{"formula": "AlGa6InN8", "sg": "F-43m", "case": "neutral antisite aluminum on the gallium sublattice, 32-atom supercell, referenced to the pure elements", "xc": "BEEF-vdW", "defect formation energy [eV]": -1.86}
{"formula": "Ta2NiS4", "sg": "P-3m1", "xc": "rVV10", "net moment [μB/atom]": 0.09}
{"formula": "MnMoV6", "sg": "P4/mmm", "xc": "PET-OMat-S (machine-learned potential)", "volume [Å³/atom]": 13.3}
{"formula": "rhombohedral perovskite lanthanum gallate", "case": "cadmium substituting for gallium, substitution level 1/6", "xc": "DFT (LDA)", "net spin moment of the cell [μB]": 0.999, "largest spin moment on one atom [μB]": 0.124}
{"formula": "Ga3La", "sg": "C2/m", "xc": "DFT (LDA)", "computed band gap [eV]": 0.00}
{"formula": "CrLaF6", "sg": "Fm-3m", "xc": "DFT-PBEsol", "remark": "doubtful", "mean electron mass [m_e]": 1.76}
{"formula": "RuBa2NaO6", "case": "(110)-oriented slab, around 12 angstroms thick, outermost oxygen swapped out for nitrogen", "xc": "DFT-r2SCAN", "density of states within about 0.2 eV of the Fermi level [states/eV per atom]": 0.318, "largest spin moment on one atom [μB]": 0.596}
{"formula": "CoMoTi2", "sg": "Fm-3m", "case": "vanadium substituting for titanium, substitution level 1/16", "xc": "DFT-PBEsol", "substitution energy [eV]": 0.10}
{"formula": "VTaHfC2", "sg": "R3m", "case": "neutral antisite tantalum on the hafnium sublattice, 35-atom supercell, referenced to the pure elements", "xc": "optB86b-vdW", "remark": "doubtful: it includes the strain energy of another functional's geometry", "defect formation energy [eV]": 0.02}
{"formula": "shandite-type Tl2Pd3S2", "case": "neutral nitrogen in an interstitial position, 28-atom supercell, referenced to the pure elements", "xc": "DFT-HSE06", "remark": "doubtful: it includes the strain energy of another functional's geometry", "defect formation energy [eV]": 2.83}
{"formula": "BaCa3Pd", "sg": "Pm-3m", "case": "Cd substituting for Pd, 1 in 8", "xc": "DFT-r2SCAN", "remark": "doubtful", "substitution energy [eV]": 1.18}
{"formula": "MoZr2Ti2C5", "sg": "R3m", "case": "neutral antisite zirconium on the molybdenum sublattice, periodic cell with 40 atoms", "xc": "DFT-PBEsol", "density of states within about 0.4 eV of the Fermi level [states/eV per atom]": 0.247}